Simulation summary

When O$_3$SeY$_3$ (R-3) is calculated with DFT-r2SCAN, the centre of the most intense infrared absorption band is 369 cm⁻¹, the infrared intensity I$_{IR}$ of the strongest IR-active phonon is 3214 km/mol, the total IR intensity is 6304 km/mol and the highest polar longitudinal optical phonon frequency is 554 cm⁻¹.

We ran r2SCAN and HSE06 on Ba2MnSe2F2 (P-4m2) and found that its centre of the most intense infrared absorption band is 205 cm⁻¹, its infrared intensity I$_{IR}$ of the strongest IR-active phonon is 490 km/mol, its total IR intensity is 1778 km/mol and its highest polar longitudinal optical phonon frequency is 355 cm⁻¹.